Calculated properties

r2SCAN run on Fe₂BiGdO₆ [Pmc2₁] finished: modulus of rigidity = 77 GPa, Young's modulus = 202 GPa
r²SCAN+rVV10 run on LiNi2Al [Fm-3m] finished: magnetic moment = 0.1 μ_B/atom
HSE06 with spin-orbit coupling run on GaH₂P₃O₁₀·2H₂O [P2/c] finished: HSE06 spin splitting at the conduction band minimum = 0.000 meV, Eg (HSE06+SOC) = 7.50 eV, VBM spin splitting (HSE06) = 0.000 meV, linear spin-splitting coefficient at the valence band maximum (HSE06) = 0.00 eV Å, HSE06 k-linear spin-splitting coefficient at the CBM = 0.00 eV Å, HSE06 lowest direct band gap minus fundamental band gap, both including spin–orbit coupling = 0.00 eV
r²SCAN+rVV10 run on Zn₃CdSb₈ [P2₁], temperature: 300 finished: r2SCAN BTE lattice thermal conductivity along c at 300 K = 3.76 W/(m K)
HSE06 run on disilicon tritelluride (Si₂Te₃) [R3] finished: magnetic moment = 0.0 μ_B/atom
a thermal average over PBEsol's bands (fitted to HSE06's) run on Al₅AsP₄ [I-4], carriers: electrons finished: conduction-band conductivity mass m*σ based on HSE06 band energies = 0.333 m₀
r2SCAN run on CoV₂B₃ [Cmcm] finished: magnetic moment = 0.0 μ_B/atom
strained cells' stresses (r²SCAN) run on ZnHg₁₁S₁₂ [P1], temperature: 600, bands: hse06, carriers: electrons, doping: 19 finished: longitudinal modulus used as AMSET input = 33 GPa